Calculated properties

According to LAK on r2SCAN geometries, an In atom (bonded to 5 O; 2.48 Å from the defect) at an O vacancy holding one H (charge +1; as H on metal; the missing O was bonded to 1 In and 2 Ga; nearest metals Ga at 1.8 Å, Ga at 2.0 Å, In at 2.5 Å, In at 3.2 Å and Zn at 3.2 Å) in amorphous phase of InGaZnO4 (270 K/ps quench) (remark: such values missed their lab check, which had only other elements; a learned potential made the glass; includes a lasting rearrangement of the glass) has a ¹¹⁵In C_Q of -319 MHz.